B3LYP gives GaAlIn2P2As2 (P1, #1) (remark: doubtful: it includes the strain energy of another functional's geometry) an energy relative to the P2 order of 5.170 meV/atom.